{"compound": "chalcopyrite CdGeP₂", "space_group": "I4̄2d", "system": "+1.5% biaxial strain in the (001) plane", "method": "HSE06", "unit-cell edge length a [Å]": 5.848, "unit cell dimension c [Å]": 10.65, "crystallographic density Dx [g/cm^3]": 4.505, "average nearest-neighbor distance ⟨dNN⟩ [Å]": 2.403, "shortest Cd–neighbor distance in the first coordination shell [Å]": 2.589, "maximum distance from Cd to its first-shell neighbors [Å]": 2.589, "measured": "unstrained CdGeP2 (chalcopyrite, I-42d): a = 5.74, c = 10.776 Å (298 K), density 4.48 g/cm³"}
{"compound": "Co₃CuO", "space_group": "Pm3̄m", "method": "BEEF-vdW", "lowest Γ-point phonon frequency excluding acoustic modes (imaginary reported as negative) [cm⁻¹]": 107.5}
{"compound": "Si₄CSn₃", "space_group": "Pmm2", "system": "-1% biaxial strain in the (001) plane", "method": "r2SCAN", "near-Fermi-level density of states (DOS, window half-width ≈ 0.2 eV) [states/eV per atom]": 0.123, "energy relative to the unstrained structure [meV atom⁻¹]": 1.783, "average in-plane stress (σxx + σyy)/2 (tensile > 0) [GPa]": -1.291}
{"compound": "V₃Al₂C₂N₃", "space_group": "R3m", "method": "PBEsol+DMFT", "maximum PM-phase persistent d-shell moment [μ_B]": 0.690, "instantaneous d-shell moment (maximum over sites) [μ_B]": 1.882, "quasiparticle mass renormalisation": 1.524}
{"compound": "TiNb₂Ru₄Al", "space_group": "R3̄m", "system": "R-3m order with 100% unlike pairs", "method": "r2SCAN", "near-Fermi-level density of states (DOS, window half-width ≈ 0.4 eV) [states/eV per atom]": 0.523}
{"compound": "C16H12N8Te2", "space_group": "P-1", "method": "r²SCAN+D3(BJ)", "calculated bandgap [eV]": 2.03}
{"compound": "MgRh₄ZnGa₂", "space_group": "I4̄m2", "method": "PBEsol", "enthalpy of formation [eV/atom]": -0.65}
{"compound": "Sb₂AsTe", "space_group": "P2/m", "system": "P2/m order with 67% unlike pairs", "method": "LDA", "near-Fermi-level density of states (DOS, window half-width ≈ 0.4 eV) [states/eV per atom]": 0.550}
{"compound": "Hf₃Zr₂N₄", "space_group": "C2/m", "system": "-2.4% biaxial strain in the (001) plane", "method": "r2SCAN", "unit-cell edge length a [Å]": 10.34, "b [Å]": 3.122, "unit cell dimension c [Å]": 8.005, "crystallographic density Dx [g/cm^3]": 11.28, "average nearest-neighbor distance ⟨dNN⟩ [Å]": 2.200, "shortest N–neighbor distance in the first coordination shell [Å]": 2.179}
{"compound": "TaTi₃P₄", "space_group": "C2", "method": "BEEF-vdW", "near-Fermi-level density of states (DOS, window half-width ≈ 0.2 eV) [states/eV per atom]": 0.969}
{"compound": "B19 TiPd", "system": "-3.6% uniaxial strain along [100]", "method": "SevenNet-l3i5 (machine-learned potential)", "energy relative to the unstrained structure [meV atom⁻¹]": 6.574, "uniaxial normal stress (compression negative) [GPa]": -3.603}
{"compound": "RuAsP", "space_group": "P2/m", "method": "HSE06", "calculated direct band gap [eV]": 1.576}
{"compound": "Rh₂CoNiAl₄", "space_group": "R3̄m", "method": "r2SCAN", "enthalpy of formation [eV/atom]": -0.83}
{"compound": "CrInTe4", "space_group": "P2/m", "method": "r2SCAN", "net magnetic moment μ [μ_B/atom]": 0.00}
{"compound": "Ta₆WSi", "space_group": "Pm3̄", "method": "HSEsol", "remark": "without LO-TO splitting", "maximum zone-center phonon frequency (no LO-TO splitting) [cm⁻¹]": 244}
{"compound": "SnGe₃S₂Te₂", "space_group": "R3̄m", "method": "MACE-MPA-0 (machine-learned potential)", "remark": "without LO-TO splitting", "maximum zone-center phonon frequency (no LO-TO splitting) [cm⁻¹]": 203}
{"compound": "Tl₂RuCl₂Br₄", "space_group": "C2/m", "method": "r2SCAN", "enthalpy of formation [eV/atom]": -0.89}
{"compound": "Ni3Ge", "space_group": "P63/mmc", "method": "r2SCAN", "average volume per atom [Å³/atom]": 11.0}
{"compound": "Er₂SbSe", "space_group": "R3̄m", "system": "on the lattice of Sc2SbSe", "method": "PBEsol", "net magnetic moment μ [μ_B/atom]": 1.27}
{"compound": "Li₂CdGeTe₄", "space_group": "I4̄2m", "method": "r2SCAN", "calculated direct band gap [eV]": 1.149}
{"compound": "Ti2Ta2W2C3", "space_group": "C2/m", "method": "rSCAN", "remark": "doubtful", "near-Fermi-level density of states (DOS, window half-width ≈ 0.2 eV) [states/eV per atom]": 0.260}
{"compound": "IrGe₄", "space_group": "P3₁21", "method": "OFR2", "remark": "doubtful: it includes the strain energy of another functional's geometry", "enthalpy of formation [eV/atom]": -0.16}
{"compound": "CoAl₃", "space_group": "P6₃/mmc", "system": "+2.25% uniaxial strain along [0001]", "method": "PET-OMat-S (machine-learned potential)", "average volume per atom [Å³/atom]": 14.4}
{"compound": "Sc₂Ag", "space_group": "I4/mmm", "method": "MS1", "near-Fermi-level density of states (DOS, window half-width ≈ 0.2 eV) [states/eV per atom]": 1.671, "mean magnitude of the group velocity on the Fermi surface [10⁵ m/s]": 2.315}
{"compound": "Ti₄TaC₅", "space_group": "I4/m", "method": "r2SCAN", "B0 [GPa]": 279}
{"compound": "C2N2S2Se", "space_group": "Pnma", "system": "+1.2% biaxial strain in the (001) plane", "method": "r²SCAN+D3(BJ)-ATM", "electron effective mass m* [m₀]": 0.80}
{"compound": "La₂Zr₂S₇", "space_group": "Fd3̄m", "method": "r2SCAN", "enthalpy of formation [eV/atom]": -2.08}
{"compound": "Sr₂PbH₈", "space_group": "C2/m", "system": "on the lattice of Sr2SnH8", "method": "HSE06", "calculated direct band gap [eV]": 2.538}
{"compound": "TiMoN₂", "space_group": "R3̄m", "method": "r2SCAN", "near-Fermi-level density of states (DOS, window half-width ≈ 0.2 eV) [states/eV per atom]": 0.517, "mean magnitude of the group velocity on the Fermi surface [10⁵ m/s]": 5.388}
{"compound": "NiPd2CuSn2", "space_group": "Immm", "method": "PBEsol", "enthalpy of formation [eV/atom]": -0.29}
{"compound": "La3Te4", "space_group": "I-43d", "system": "+2% uniaxial strain along [110]", "method": "PBEsol", "near-Fermi-level density of states (DOS, window half-width ≈ 0.4 eV) [states/eV per atom]": 0.739, "energy relative to the unstrained structure [meV atom⁻¹]": 2.691, "uniaxial normal stress (compression negative) [GPa]": 1.326}
{"compound": "HfTa2SnSe8", "space_group": "P2/m", "method": "BEEF-vdW", "remark": "doubtful: it includes the strain energy of another functional's geometry", "enthalpy of formation [eV/atom]": -0.77}